Simulation summary

## GeMgO6Y2 (space group Pmc21)
r2SCAN results
formation enthalpy: -3.1 eV atom⁻¹

## AlC16Si14V (space group P3m1)
r2SCAN results
formation enthalpy: -0.2 eV atom⁻¹

## Ac2SbAs (space group R-3m)
r2SCAN+rVV10 results
formation enthalpy: -1.6 eV atom⁻¹

## ZrOSe (space group P213)
r2SCAN+rVV10 results
formation enthalpy: -2.7 eV atom⁻¹

## HfZrO4 (space group Pmma)
r2SCAN results
formation enthalpy: -3.7 eV atom⁻¹

## Li7TlAg32F40 (space group P1)
r2SCAN results
formation enthalpy: -1.5 eV atom⁻¹

## MgN2W (space group P21/m)
r2SCAN results
formation enthalpy: -0.8 eV atom⁻¹

## cubic SrVO3 (space group Pm-3m)
r2SCAN results
formation enthalpy: -3.0 eV atom⁻¹

## AuGa19O40Sn5 (space group Cm)
r2SCANh results
formation enthalpy: -1.9 eV atom⁻¹

## Cl6LiNaTi (space group R-3)
r2SCAN+rVV10 results
formation enthalpy: -2.0 eV atom⁻¹

## Cu11O12 (space group C2/m)
r2SCANh results
formation enthalpy: -0.7 eV atom⁻¹

## CaNi35Zn44 (space group P-1)
r2SCAN results
formation enthalpy: -0.2 eV atom⁻¹

## SnSi9 (space group I-4)
r2SCAN+rVV10 results
formation enthalpy: 0.0 eV atom⁻¹

## Sc3TaC3 (space group C2/m)
r2SCAN+rVV10 results
formation enthalpy: -0.7 eV atom⁻¹

## B6Sc3Si (space group Imma)
r2SCAN results
formation enthalpy: -0.7 eV atom⁻¹

## NaO4Ti5 (space group P63mc)
r2SCAN+rVV10 results
formation enthalpy: -2.3 eV atom⁻¹

## C6N22Si6Zr21 (space group P-3m1)
r2SCAN results
formation enthalpy: -1.6 eV atom⁻¹

## Ni (space group Pm-3n)
r2SCAN results
formation enthalpy: 0.2 eV atom⁻¹

## AlCo5Th4Y8 (space group Immm)
r2SCAN results
formation enthalpy: -0.1 eV atom⁻¹

## K13S40Sc24 (space group P3m1)
r2SCAN+rVV10 results
formation enthalpy: -2.1 eV atom⁻¹

## orthorhombic antiperovskite Ca3NP
r2SCAN results
formation enthalpy: -1.2 eV atom⁻¹

## TlAgW2O8 (space group P2/c)
HSE06 results
formation enthalpy: -1.6 eV atom⁻¹

## GeO6PbTi (space group P21/c)
r2SCAN+rVV10 results
formation enthalpy: -2.1 eV atom⁻¹

## CuHfRbS3 (space group Cmcm)
HSE06 results
formation enthalpy: -1.4 eV atom⁻¹